Simulation summary

Ta(N(CH3)2)3 adsorbed on N-terminated ε-TaN(10-11)
functional: rev-vdW-DF2
shortest adsorbate-to-substrate Ta–N bond distance: 2.16 Å
minimum Ta(ads)-Ta(surf) bond distance: 2.79 Å
shortest adsorbate-to-substrate N–Ta bond distance: 2.22 Å
maximum Ta–N bond distance in the adsorbate: 2.24 Å
maximum C–N bond distance in the adsorbate: 1.49 Å